A15 IrMo3 (ε_biax = +1.5% in the (110) plane, all other strains zero) was studied in GGA-PBEsol, where its N(E) within ~0.2 eV of EF equals 1.233 states/eV per atom, its E_strained − E_unstrained equals 13.87 meV atom⁻¹ and its average in-plane stress (tensile positive) equals 9.632 GPa.
rock-salt HfN in Fm-3m was studied in LAK, where its N(E) within ~0.2 eV of EF equals 0.302 states/eV per atom and its ⟨vF⟩ equals 10.95 10⁵ m/s.
cubic perovskite NbSrO3 in Pm-3m (with the lattice vectors of BaNbO3) was studied in GGA-PBEsol, where its N(E) within ~0.2 eV of EF equals 0.249 states/eV per atom, its G_VRH equals 77.74 GPa, its Young's modulus E in the Hill approximation equals 199.7 GPa, its c11 equals 305.0 GPa, its c12 equals 79.09 GPa and its c44 equals 60.31 GPa.
Within GGA-PBEsol, LiSb2 in Cmcm is found to have a N(E) within ~0.2 eV of EF of 0.363 states/eV per atom.
Within revTPSS, Ge7C in P3m1 (remark: doubtful: the k-mesh, or the interpolation on it, may be too coarse) is found to have a N(E) within ~0.2 eV of EF of 0.094 states/eV per atom.
CeCo3Ag2 in P6/mmm was studied in GGA-PBE (remark: doubtful), where its N(E) within ~0.2 eV of EF equals 1.132 states/eV per atom, its spin polarization P close to the Fermi level equals -63.28 % and its largest on-site spin moment equals 1.478 Bohr magnetons.
Within vdW-DF-cx, TiWCr2C2 in P4mm is found to have a N(E) within ~0.2 eV of EF of 0.597 states/eV per atom.
Within PW91, MoB in I41/amd is found to have a N(E) within ~0.2 eV of EF of 0.334 states/eV per atom.
TaWS4 in P-6m2 (-0.8% uniaxial strain along [11-20]) was studied in PBE+D3(BJ), where its N(E) within ~0.2 eV of EF equals 0.386 states/eV per atom, its E_strained − E_unstrained equals 0.773 meV atom⁻¹ and its uniaxial normal stress (compression negative) equals -1.622 GPa.
Within GGA-PBEsol, Ga in Cmce (+2.4% [010] uniaxial strain) is found to have a N(E) within ~0.2 eV of EF of 0.203 states/eV per atom and a uniaxial normal stress (compression negative) of 2.700 GPa.
ReMoS3Se in P3m1 was studied in PBE+D3(BJ), where its N(E) within ~0.2 eV of EF equals 0.502 states/eV per atom, its spin polarization P close to the Fermi level equals 15.99 % and its largest on-site spin moment equals 0.403 Bohr magnetons.
Ag3Cu3AlSn in Pm (+3.6% biaxial strain in the (001) plane) was studied in PBE+D3(BJ), where its N(E) within ~0.2 eV of EF equals 0.291 states/eV per atom.